Simulation summary

Formula  Space group  Method  Remark  Highest-frequency Γ mode without LO–TO splitting [cm^-1]
LiSePS  Pm  PET-OMAD-S (machine-learned potential)  without LO-TO splitting  517